Crystal, Case, Method, Remark, Result
gaseous HfCpMe3, name: (cyclopentadienyl)trimethylhafnium, ωB97X-D3(BJ), -, shortest Hf–C bond length (central atom to ligand) 2.228 angstrom; longest center-to-ligand Hf–C distance 2.516 angstrom; carbon–hafnium–carbon angle 105 °; θ(C-Hf-Cp) 114 °
a-InGaZnO₄ (cooling rate 3 K/ps), "O atom (bonded to 2 Ga and 1 Zn; 2.88 Å from the defect) at interstitial H (charge +1; as a hydroxyl; nearest metals Ga at 2.3 Å, Ga at 2.7 Å, In at 2.8 Å, Zn at 2.9 Å and In at 3.0 Å)", LAK on r²SCAN geometries, "such values missed their lab check; a learned potential made the glass; includes a lasting rearrangement of the glass; the sign means little, as η is near 1", ¹⁷O NMR quadrupolar coupling parameter C_Q 5.70 MHz
hexagonal GaN, "Pt_Ga defect, charge 0, spin 3/2, about C3v symmetry, nucleus: Ga with 4 N at 1.94 to 1.95 Å, 6.38 Å from the atom with the most spin, mean of 6 alike", r²SCAN on HSE06 geometries, the isotropic part lacks core polarization; in a test radical the isotropic part was over 25% off the all-electron value, Fermi contact term for ⁶⁹Ga 1.81 MHz; axial hyperfine coupling constant b of ⁶⁹Ga (with A∥ = a + 2b) 0.25 MHz
the gas-phase dissociation RhCp(C2H4)(CO)⁻ → RhCp(C2H4)⁻ + CO, -, ωB97M-V//ωB97X-D3(BJ), not checked against measurements; far from the other functionals, E_diss at 0 K 1.01 eV